DFT results

Within vdW-DF3-opt1, the point defect Tl_Al in Zr-Ag-Al compound Zr₂AgAl (P4/mmm, No. 123) (1 in 8) (remark: doubtful: it includes the strain energy of another functional's geometry) is found to have a ΔE_sub of 0.9 eV.